Computed values

Cl6IrNaRb2 (No. 87); HSE06; bulk modulus: 22 GPa
Al2CuY (No. 63); SevenNet-l3i5 (machine-learned potential) (remark: doubtful: it relaxed to a cell whose proportions differ from the given one's by over 8%); bulk modulus: 87 GPa
BaCa2Zn2 (Cmmm); HISS; bulk modulus: 21 GPa
AsNiTe (No. 156); BEEF-vdW; bulk modulus: 40 GPa
InTiZnZr (No. 99); PBEsol; bulk modulus: 110 GPa
CSi3 (P2/m); PBEsol; bulk modulus: 132 GPa
Pt2Ta5Ti (No. 115); EAM (force field); bulk modulus: 167 GPa
CdGeO6Te (No. 149); BEEF-vdW; bulk modulus: 112 GPa
AgAlMg2S4 (No. 121); PBEsol; bulk modulus: 65 GPa
MgS2TeZn2 (No. 156); PBEsol; bulk modulus: 60 GPa
CsF6NaPb (No. 149); PBEsol; bulk modulus: 19 GPa
HfOsCoGa (F-43m); PBEsol; bulk modulus: 221 GPa
AlCu3O6Sc2 (No. 12); PET-MAD-S 1.6 (machine-learned potential); bulk modulus: 154 GPa
As4Ca3P2Sr3 (No. 189); PBEsol; bulk modulus: 48 GPa
RhTi3Zn2 (No. 99); r2SCAN; bulk modulus: 140 GPa
CuHfNb (No. 129); PBEsol; bulk modulus: 150 GPa
IrLaO6Po (No. 149); PBEsol; bulk modulus: 130 GPa
Al3Co2Nb3 (No. 189); PET-OMat-S (machine-learned potential); bulk modulus: 155 GPa
AlOY3 (No. 221); SG4; bulk modulus: 90 GPa
Mg3Pd3Zn2 (No. 71); PBEsol; bulk modulus: 104 GPa
Zr3TiFe2Al6 (R3m); PET-OMat-S (machine-learned potential); bulk modulus: 118 GPa
Ga2GeRu2 (No. 164); PBEsol; bulk modulus: 173 GPa
Ba3Hf2P6Ti (No. 12); PET-MAD-S 1.6 (machine-learned potential); bulk modulus: 75 GPa
Al2CuPt3 (No. 156); r2SCAN; bulk modulus: 177 GPa